Calculated properties

| Compound | Symmetry | Theory | Volume [Å³ per atom] |
|---|---|---|---|
| lithium indium aluminum sulfide (Li2InAlS4) | I-4 | DFT-PBEsol | 20.9 |